Compound, Case, Theory, Remark, Result
interstitial H in amorphous In-Ga-Zn oxide (In:Ga:Zn = 1:1:2), 162-atom sample no. 6, HSE06 + transition-state theory with r2SCAN prefactors, "a learned potential made the glass; the activation energy is too high, to judge by measurements", lg(D / cm² s⁻¹) at 100 °C for q = +1 -18.2; lg(D / cm² s⁻¹) at 200 °C for q = +1 -14.6; lg(D / cm² s⁻¹) at 300 °C for q = +1 -12.3; lg(D / cm² s⁻¹) at 400 °C for q = +1 -10.7
adsorbed TiH(NH2)F on N/Ti-terminated TiN(100), -, r2SCAN+rVV10//rev-vdW-DF2, the same calculation in rev-vdW-DF2 missed its lab check, "formation energy ΔE_f with respect to solid titanium and gaseous HF, NH3 and H2 -3.78 eV"